MoRu in P-6m2, -3.6% biaxial strain in the (0001) plane
functional: PBEsol
volume: 13.6 Å³ per atom

GeSi$_{3}$O$_{8}$ in P2/m, -2.4% uniaxial deformation along [100]
functional: PBEsol
volume: 8.2 Å³ per atom

MgZn$_{2}$O$_{3}$ in Cm, +1.5% biaxial strain parallel to (001)
functional: PET-OMAD-S (machine-learned potential)
volume: 12.0 Å³ per atom

NaCuB2Te4 in I422, at 4 GPa
functional: PET-MAD-S 1.6 (machine-learned potential)
volume: 20.5 Å³ per atom

MnFeCo$_{2}$Ni$_{4}$ in Pmm2, +1% biaxial strain parallel to (010)
functional: MEAM (force field)
volume: 11.4 Å³ per atom

Sc$_{2}$GeSnO$_{7}$ in Cm
functional: r2SCAN
volume: 13.4 Å³ per atom

La$_{3}$AlO$_{6}$ in P3m1
functional: SevenNet-0 (machine-learned potential)
volume: 14.8 Å³ per atom

In$_{2}$ScGaO$_{6}$ in R3, -2.4% uniaxial deformation along [11-20]
functional: PBE
volume: 12.0 Å³ per atom